Simulation summary

[PBEsol+SOC] alpha-ThSi2-type lanthanum disilicide (remark: doubtful: it includes the strain energy of another functional's geometry): ΔEf = -0.72 eV/atom [measured: formation enthalpy -44.4 kcal/mol (298 K)]
[DFT-PBEsol] Ag6GeO8S in I4_1/amd, No. 141 (remark: doubtful: it includes the strain energy of another functional's geometry): ΔEf = -0.75 eV/atom
[GAM] TaTiW5 in Fmm2, No. 42: ΔEf = -0.01 eV/atom
[r²SCAN+D3(BJ)] NbW3Se7Te in P3m1: ΔEf = -0.62 eV/atom
[vdW-DF] I3InZn in C2/m, No. 12 (remark: doubtful: it includes the strain energy of another functional's geometry): ΔEf = -0.91 eV/atom
[DFT-r2SCAN] GeLi2Se4Sn in I-42m, No. 121: ΔEf = -0.75 eV/atom
[DFT-HSE06] SnPtS3Te in P3m1 (remark: doubtful: it includes the strain energy of another functional's geometry): ΔEf = -0.24 eV/atom
[DFT-PBEsol] CoIrMnSn in F-43m, No. 216: ΔEf = -0.11 eV/atom
[PBEsol+D3] As4Ga2In3Sb in Cm, No. 8: ΔEf = -0.21 eV/atom
[DFT-HSE06] C2GaPbSc4 in P-6m2, No. 187: ΔEf = -0.73 eV/atom
[PET-OMat-S+D3(BJ) (machine-learned potential)] PtS8Ti3 in R-3m, No. 166: ΔEf = -1.12 eV/atom
[DFT (LDA)] potassium hexafluorotechnetate(IV) in P-3m1, No. 164 (remark: doubtful: it includes the strain energy of another functional's geometry): ΔEf = -2.77 eV/atom